Relaxed structures from a DFT study of Na on Ga's site at the perfect basal screw dislocation in GaN (P63mc)

They can include metastable forms and reference structures, such as a clean host or a free molecule. Learned potentials proposed many of the starting structures, and made any amorphous part.

The defect in the dipole's cell (Ga287N288Na, net moment 2 μB), relaxed in r2SCAN:
576
Lattice="16.6421 -15.5336 1.5917 16.5744 15.5336 -1.592 0 0 12.7345" pbc="T T T"
N 23.282 7.443 -0.684
Ga 10.351 8.081 -0.634
N 12.19 7.448 -0.483
Ga 21.441 8.087 -0.514
N 21.442 10.044 -0.495
Ga 12.203 10.671 -0.495
N 21.431 4.877 -0.406
Ga 12.214 5.492 -0.423
N 17.974 7.399 -0.401
Na 15.885 8.072 -0.378
N 15.904 10.324 -0.405
Ga 17.793 10.699 -0.399
N 15.901 4.894 -0.31
Ga 17.764 5.515 -0.324
N 17.753 12.655 -0.321
Ga 15.898 13.258 -0.297
N 12.198 2.251 -0.187
Ga 21.402 2.928 -0.246
N 17.721 2.277 -0.136
Ga 15.892 2.929 -0.148
N 15.928 -0.32 0.137
Ga 17.754 0.33 0.113
N 21.446 -0.321 0.202
Ga 12.239 0.31 0.179
N 3.86 2.276 0.209
Ga 29.744 2.912 0.195
N 17.768 -2.904 0.324
Ga 15.93 -2.268 0.3
Ga 23.251 0.351 0.274
N 12.248 -2.919 0.39
Ga 21.46 -2.271 0.419
N 10.428 -0.328 0.379
N 26.001 2.247 0.35
Ga 10.414 -2.271 0.534
N 23.296 -2.893 0.628
Ga 7.608 2.902 0.562
N 7.607 4.852 0.611
Ga 26.054 5.49 0.63
N 10.407 -5.5 0.655
Ga 23.304 -4.848 0.654
N 27.006 -5.499 0.937
Ga 6.707 -4.85 0.94
N 9.419 7.442 0.947
Ga 24.21 8.084 0.887
N 6.694 -2.894 0.966
Ga 24.217 2.903 1.033
N 24.224 4.852 0.984
Ga 9.437 5.488 0.963
Ga 27.015 -2.267 1.059
N 20.554 7.462 1.117
Ga 13.082 8.092 1.122
N 13.129 10.037 1.107
Ga 20.523 10.681 1.119
N 28.85 -2.915 1.202
Ga 4.859 -2.27 1.175
N 27.036 -0.324 1.215
N 9.39 2.245 1.242
N 13.126 4.838 1.198
Ga 20.506 5.515 1.191
Ga 18.705 8.093 1.185
N 18.68 10.051 1.193
Ga 14.953 10.703 1.228
Ga 6.646 0.35 1.318
N 18.674 4.859 1.284
Ga 14.967 5.46 1.29
N 14.966 12.651 1.292
Ga 18.67 13.277 1.285
N 4.839 -0.318 1.391
Ga 28.845 0.321 1.411
N 20.472 2.271 1.386
Ga 13.127 2.896 1.396
Ga 18.648 2.917 1.437
N 14.825 7.367 1.441
N 32.537 -0.322 1.457
Ga 1.149 0.328 1.482
N 14.968 2.272 1.46
N 15.002 -13.265 1.725
N 18.686 -0.318 1.729
Ga 15 0.322 1.71
Ga 20.51 0.338 1.745
Ga 18.679 -12.612 1.753
N 13.176 -0.324 1.788
N 28.812 2.264 1.777
Ga 4.794 2.927 1.84
N 18.696 -10.662 1.912
Ga 15.016 -10.031 1.922
N 15.009 -2.91 1.907
Ga 18.691 -2.267 1.907
Ga 26.985 2.908 1.945
N 13.182 -10.675 1.988
Ga 20.532 -10.021 1.999
N 15.01 -8.082 1.993
Ga 18.692 -7.439 2.009
N 18.696 -5.489 1.999
Ga 15.01 -4.859 1.994
N 20.529 -2.902 2.011
Ga 13.172 -2.273 1.955
N 24.295 -0.313 2.019
Ga 9.446 0.317 1.961
N 6.588 2.242 2.026
N 20.53 -8.073 2.095
Ga 13.17 -7.448 2.062
N 13.173 -5.5 2.076
Ga 20.535 -4.854 2.072
N 9.472 -8.092 2.237
N 9.466 -2.908 2.167
Ga 24.245 -2.256 2.23
N 26.999 4.85 2.181
Ga 6.659 5.489 2.192
Ga 24.226 -7.449 2.299
N 24.237 -5.493 2.268
Ga 9.476 -4.858 2.26
N 7.639 -5.493 2.51
Ga 26.074 -4.856 2.515
Ga 7.644 -2.256 2.547
N 23.292 7.442 2.507
N 26.068 -2.906 2.61
N 10.379 4.848 2.597
Ga 23.277 5.489 2.588
Ga 10.338 8.084 2.557
N 12.172 7.447 2.722
Ga 21.461 8.095 2.685
N 21.449 10.048 2.696
Ga 12.199 10.669 2.698
N 3.93 -2.899 2.769
Ga 29.766 -2.262 2.823
N 7.688 -0.312 2.758
Ga 26.051 0.32 2.817
N 23.2 2.241 2.754
Ga 10.374 2.904 2.833
N 21.437 4.874 2.781
Ga 12.211 5.493 2.766
N 17.749 7.459 2.781
Ga 15.919 8.099 2.825
N 15.906 10.046 2.785
Ga 17.748 10.686 2.786
Ga 21.404 2.925 2.938
N 15.914 4.845 2.886
Ga 17.746 5.503 2.86
N 17.737 12.636 2.862
Ga 15.9 13.277 2.896
N 2.08 -0.309 3.05
N 29.781 -0.317 2.989
Ga 3.905 0.342 3.032
N 12.2 2.257 3.002
Ga 15.896 2.902 3.044
Ga 31.608 0.322 3.066
N 17.728 2.266 3.051
N 17.756 -13.26 3.322
Ga 15.926 -12.619 3.331
N 15.928 -0.319 3.321
Ga 17.758 0.324 3.297
N 21.446 -0.321 3.387
Ga 12.24 0.314 3.366
N 3.86 2.276 3.392
Ga 29.743 2.912 3.379
N 15.938 -10.67 3.5
Ga 17.773 -10.025 3.51
N 17.768 -2.904 3.508
Ga 15.929 -2.268 3.483
Ga 23.252 0.351 3.459
N 26.002 2.247 3.534
N 21.459 -10.657 3.592
Ga 12.255 -10.035 3.603
N 17.77 -8.076 3.593
Ga 15.931 -7.443 3.585
N 15.934 -5.493 3.587
Ga 17.771 -4.853 3.582
N 12.248 -2.919 3.574
Ga 21.46 -2.271 3.602
N 10.429 -0.326 3.562
N 12.245 -8.085 3.661
Ga 21.459 -7.442 3.701
N 21.466 -5.49 3.68
Ga 12.247 -4.866 3.674
Ga 10.415 -2.27 3.718
Ga 7.607 2.902 3.745
Ga 10.405 -7.451 3.814
N 10.408 -5.5 3.839
Ga 23.304 -4.848 3.838
N 23.296 -2.894 3.812
N 7.607 4.852 3.795
Ga 26.056 5.489 3.815
N 23.295 -8.091 3.87
N 27.003 -5.499 4.122
Ga 6.712 -4.846 4.126
Ga 9.437 5.487 4.149
N 9.416 7.441 4.135
Ga 24.217 8.086 4.075
N 6.697 -2.892 4.151
Ga 27.015 -2.268 4.244
Ga 24.218 2.903 4.217
N 24.227 4.851 4.169
N 20.513 7.461 4.28
Ga 13.13 8.083 4.306
N 13.137 10.034 4.288
Ga 20.512 10.682 4.299
N 28.849 -2.918 4.387
Ga 4.861 -2.269 4.361
N 27.037 -0.324 4.399
N 9.39 2.247 4.426
N 13.146 4.858 4.381
Ga 20.506 5.511 4.372
N 14.971 7.449 4.398
Ga 18.675 8.095 4.365
N 18.67 10.047 4.369
Ga 14.974 10.679 4.38
Ga 6.647 0.35 4.502
N 18.669 4.872 4.46
Ga 14.984 5.496 4.454
N 14.973 12.627 4.464
Ga 18.663 13.27 4.464
N 4.84 -0.318 4.575
N 32.538 -0.311 4.643
Ga 28.846 0.32 4.598
N 14.966 2.265 4.648
N 20.471 2.274 4.571
Ga 13.135 2.91 4.582
Ga 18.647 2.921 4.619
Ga 1.151 0.333 4.667
N 15.002 -13.264 4.908
Ga 18.679 -12.611 4.936
N 18.686 -0.318 4.915
Ga 15 0.319 4.897
Ga 20.509 0.339 4.929
N 13.175 -0.326 4.973
N 28.813 2.263 4.961
Ga 4.793 2.926 5.024
N 18.695 -10.662 5.096
Ga 15.016 -10.031 5.105
N 15.009 -2.91 5.091
Ga 13.171 -2.273 5.139
Ga 18.691 -2.267 5.092
Ga 9.446 0.318 5.145
Ga 26.986 2.907 5.129
N 13.182 -10.675 5.171
Ga 20.531 -10.021 5.182
N 15.01 -8.082 5.177
Ga 13.171 -7.448 5.246
Ga 18.691 -7.439 5.192
N 18.695 -5.489 5.183
Ga 15.01 -4.859 5.178
N 20.529 -2.903 5.194
N 24.295 -0.312 5.203
N 6.588 2.242 5.209
N 20.529 -8.073 5.278
N 13.174 -5.5 5.26
Ga 20.535 -4.854 5.255
N 9.476 -8.092 5.422
Ga 9.479 -4.856 5.444
N 9.467 -2.907 5.351
Ga 24.244 -2.256 5.414
N 27 4.849 5.366
Ga 6.658 5.488 5.376
Ga 24.223 -7.448 5.484
N 24.236 -5.493 5.452
N 7.643 -5.493 5.696
Ga 26.072 -4.856 5.702
Ga 7.645 -2.255 5.732
N 23.277 7.444 5.683
Ga 10.356 8.081 5.737
N 26.067 -2.906 5.794
N 10.384 4.849 5.779
Ga 23.276 5.489 5.77
N 7.688 -0.312 5.942
N 23.199 2.241 5.937
Ga 12.217 5.498 5.95
N 12.196 7.449 5.885
Ga 21.44 8.092 5.855
N 21.442 10.046 5.873
Ga 12.206 10.665 5.876
N 3.925 -2.899 5.951
Ga 29.776 -2.271 6.005
Ga 26.052 0.319 6
Ga 10.376 2.906 6.016
N 21.435 4.876 5.963
Ga 17.743 5.507 6.045
N 17.746 7.459 5.959
Ga 15.91 8.095 5.971
N 15.906 10.045 5.961
Ga 17.745 10.682 5.97
N 17.736 12.633 6.045
Ga 21.403 2.926 6.122
N 15.907 4.861 6.057
Ga 15.897 13.267 6.07
N 2.079 -0.314 6.232
N 29.783 -0.323 6.172
Ga 3.903 0.34 6.216
N 12.202 2.262 6.183
N 17.724 2.273 6.232
Ga 15.892 2.913 6.225
Ga 31.607 0.325 6.252
N 17.757 -13.257 6.506
Ga 15.925 -12.618 6.515
N 15.929 -0.321 6.505
Ga 12.241 0.317 6.549
Ga 17.757 0.327 6.48
N 21.446 -0.32 6.57
Ga 23.251 0.351 6.642
N 3.859 2.275 6.576
Ga 29.743 2.913 6.563
N 15.938 -10.669 6.683
Ga 17.773 -10.025 6.694
N 17.768 -2.905 6.691
Ga 15.93 -2.269 6.667
N 10.431 -0.325 6.746
N 26.002 2.247 6.718
N 21.459 -10.658 6.775
Ga 12.256 -10.035 6.787
N 12.247 -8.085 6.845
N 17.77 -8.076 6.777
Ga 15.931 -7.443 6.769
N 15.934 -5.494 6.771
Ga 17.771 -4.854 6.766
N 12.248 -2.92 6.758
Ga 21.459 -2.27 6.786
Ga 21.457 -7.442 6.884
N 21.465 -5.49 6.863
Ga 12.248 -4.866 6.857
Ga 10.416 -2.269 6.901
Ga 7.608 2.902 6.929
Ga 10.408 -7.451 6.999
N 10.41 -5.5 7.023
Ga 23.302 -4.847 7.021
N 23.296 -2.893 6.995
N 7.607 4.851 6.977
Ga 26.055 5.489 6.997
N 23.291 -8.092 7.053
N 27.007 -5.499 7.304
Ga 6.707 -4.848 7.307
N 6.694 -2.892 7.333
Ga 9.437 5.488 7.33
N 9.41 7.441 7.306
Ga 24.213 8.085 7.251
Ga 27.018 -2.269 7.426
Ga 24.218 2.903 7.4
N 24.226 4.851 7.351
Ga 4.858 -2.27 7.543
N 14.97 7.452 7.524
N 20.509 7.462 7.457
Ga 13.128 8.079 7.487
Ga 18.667 8.093 7.548
N 13.134 10.033 7.472
Ga 14.973 10.673 7.55
Ga 20.51 10.68 7.481
N 28.851 -2.92 7.568
N 27.037 -0.325 7.582
N 9.39 2.245 7.608
N 13.145 4.859 7.566
N 18.668 4.872 7.641
Ga 14.983 5.505 7.636
Ga 20.504 5.513 7.556
N 18.669 10.047 7.553
N 14.973 12.625 7.643
Ga 18.662 13.268 7.644
Ga 6.646 0.351 7.686
N 4.839 -0.319 7.759
N 32.537 -0.317 7.824
Ga 1.149 0.329 7.849
Ga 28.847 0.317 7.779
N 14.966 2.265 7.828
N 20.469 2.274 7.754
Ga 13.135 2.912 7.766
Ga 18.646 2.922 7.802
N 15.002 -13.262 8.093
Ga 18.679 -12.611 8.12
N 18.686 -0.319 8.097
Ga 14.999 0.319 8.079
Ga 20.509 0.339 8.113
N 28.812 2.261 8.145
N 13.176 -0.327 8.155
Ga 4.793 2.926 8.208
N 18.696 -10.662 8.28
Ga 15.016 -10.031 8.289
N 15.01 -2.911 8.275
Ga 13.172 -2.274 8.323
Ga 18.691 -2.268 8.275
Ga 9.446 0.318 8.328
Ga 26.986 2.907 8.312
N 13.182 -10.675 8.356
Ga 20.532 -10.021 8.366
N 15.011 -8.082 8.361
Ga 13.172 -7.448 8.43
Ga 18.692 -7.439 8.376
N 13.174 -5.5 8.444
N 18.695 -5.489 8.367
Ga 15.011 -4.859 8.362
Ga 20.535 -4.855 8.439
N 20.529 -2.903 8.378
N 24.294 -0.312 8.386
N 6.588 2.242 8.393
N 20.53 -8.073 8.462
N 9.466 -2.907 8.534
N 26.999 4.849 8.549
N 9.473 -8.092 8.602
N 24.235 -5.493 8.633
Ga 9.477 -4.857 8.626
Ga 24.245 -2.255 8.597
Ga 6.659 5.489 8.559
Ga 24.222 -7.449 8.663
N 7.641 -5.493 8.876
Ga 26.071 -4.855 8.881
Ga 7.644 -2.256 8.914
N 23.285 7.442 8.861
Ga 10.336 8.083 8.909
N 26.067 -2.905 8.975
N 10.379 4.846 8.961
Ga 23.275 5.488 8.952
N 12.154 7.449 9.043
Ga 21.451 8.092 9.027
N 3.925 -2.9 9.134
N 7.688 -0.312 9.125
N 23.199 2.241 9.12
N 21.435 4.874 9.143
Ga 12.212 5.501 9.132
N 17.741 7.46 9.141
Ga 15.887 8.082 9.141
N 15.902 10.042 9.136
N 21.446 10.047 9.051
Ga 12.196 10.667 9.052
Ga 29.776 -2.272 9.187
Ga 26.051 0.32 9.183
Ga 10.376 2.905 9.198
N 15.911 4.848 9.23
Ga 17.739 5.508 9.229
Ga 17.741 10.678 9.153
N 17.737 12.633 9.228
Ga 15.901 13.27 9.244
Ga 21.403 2.926 9.305
N 2.078 -0.315 9.415
N 29.783 -0.323 9.356
Ga 3.903 0.34 9.399
Ga 31.606 0.323 9.432
N 12.2 2.255 9.363
N 17.724 2.266 9.413
Ga 15.894 2.91 9.404
N 17.757 -13.259 9.69
Ga 15.926 -12.618 9.699
N 15.927 -0.32 9.689
Ga 12.24 0.313 9.731
Ga 17.756 0.324 9.663
Ga 29.743 2.912 9.746
N 21.446 -0.321 9.753
Ga 23.251 0.351 9.825
N 3.859 2.275 9.76
N 15.938 -10.67 9.867
Ga 17.773 -10.025 9.878
N 12.247 -2.92 9.941
N 17.768 -2.904 9.875
Ga 15.929 -2.268 9.851
N 10.43 -0.327 9.93
N 26.001 2.247 9.901
N 21.46 -10.658 9.959
Ga 12.255 -10.034 9.971
N 12.244 -8.085 10.029
N 17.77 -8.076 9.961
Ga 15.931 -7.443 9.953
N 15.934 -5.494 9.955
N 21.465 -5.49 10.047
Ga 12.246 -4.867 10.041
Ga 17.771 -4.853 9.95
Ga 21.46 -2.271 9.969
Ga 21.46 -7.442 10.068
Ga 10.415 -2.27 10.085
Ga 7.608 2.903 10.112
N 23.294 -8.091 10.237
Ga 10.404 -7.452 10.181
N 10.408 -5.5 10.206
Ga 23.304 -4.848 10.205
N 23.297 -2.893 10.179
N 7.606 4.852 10.161
Ga 26.054 5.489 10.181
Ga 24.209 8.084 10.436
N 26.998 -5.496 10.485
Ga 6.709 -4.847 10.489
N 6.695 -2.892 10.516
N 24.224 4.852 10.535
Ga 9.438 5.488 10.512
N 9.416 7.442 10.498
N 14.849 7.39 10.55
Ga 27.015 -2.268 10.609
Ga 24.217 2.904 10.584
N 20.54 7.462 10.624
Ga 13.106 8.076 10.637
N 28.848 -2.918 10.75
Ga 4.86 -2.27 10.724
N 13.129 4.84 10.747
Ga 20.502 5.515 10.736
Ga 18.689 8.089 10.724
N 13.12 10.037 10.651
N 18.677 10.049 10.73
Ga 14.948 10.682 10.696
Ga 20.518 10.679 10.66
N 27.036 -0.324 10.766
N 9.389 2.245 10.792
N 18.671 4.855 10.813
Ga 14.963 5.517 10.793
N 14.967 12.642 10.819
Ga 18.669 13.275 10.82
N 4.839 -0.319 10.941
Ga 6.646 0.35 10.869
N 20.471 2.27 10.937
Ga 13.13 2.905 10.947
N 32.537 -0.316 11.007
Ga 1.149 0.331 11.031
Ga 28.846 0.319 10.961
N 14.968 2.272 11.015
Ga 18.647 2.915 10.981
N 15.002 -13.264 11.276
Ga 18.679 -12.611 11.303
N 13.177 -0.326 11.338
N 18.685 -0.317 11.282
Ga 15.001 0.324 11.264
Ga 20.51 0.338 11.297
N 28.812 2.262 11.328
Ga 4.793 2.926 11.391
N 13.182 -10.675 11.539
N 18.696 -10.662 11.463
Ga 15.016 -10.031 11.473
Ga 20.532 -10.021 11.55
N 15.01 -8.082 11.545
Ga 15.01 -4.86 11.545
N 15.009 -2.911 11.458
Ga 13.172 -2.274 11.506
Ga 18.691 -2.266 11.459
Ga 9.446 0.317 11.512
Ga 26.985 2.907 11.495
N 20.53 -8.073 11.646
Ga 13.17 -7.448 11.613
Ga 18.692 -7.439 11.56
N 13.173 -5.5 11.627
N 18.696 -5.489 11.55
Ga 20.535 -4.854 11.623
N 20.529 -2.902 11.562
N 24.294 -0.312 11.57
N 6.588 2.242 11.577
N 9.465 -2.908 11.718
N 26.998 4.85 11.732
Ga 6.659 5.489 11.743
N 9.471 -8.092 11.787
N 24.235 -5.493 11.819
Ga 9.476 -4.858 11.81
Ga 24.245 -2.255 11.781
Ga 24.225 -7.449 11.851
N 7.639 -5.494 12.06
Ga 26.073 -4.856 12.066
Ga 7.644 -2.257 12.098
N 10.379 4.848 12.147
Ga 23.273 5.49 12.137
N 26.068 -2.905 12.16
N 3.929 -2.9 12.316
N 7.687 -0.313 12.309
N 23.198 2.243 12.304
Ga 29.766 -2.267 12.369
Ga 26.051 0.32 12.367
Ga 10.375 2.905 12.382
N 29.782 -0.32 12.539
N 2.08 -0.31 12.596
Ga 3.905 0.342 12.582
Ga 31.608 0.321 12.618
N 17.756 -13.258 12.873
Ga 15.925 -12.619 12.883
N 15.938 -10.67 13.051
N 21.459 -10.657 13.143
Ga 17.773 -10.026 13.061
N 17.77 -8.076 13.144
Ga 15.931 -7.443 13.136
N 15.934 -5.494 13.139
Ga 17.771 -4.854 13.133
Ga 12.254 -10.034 13.154
N 12.244 -8.085 13.212
N 21.465 -5.49 13.231
Ga 12.246 -4.866 13.224
Ga 21.459 -7.442 13.252
N 23.294 -8.091 13.422
Ga 10.403 -7.451 13.365
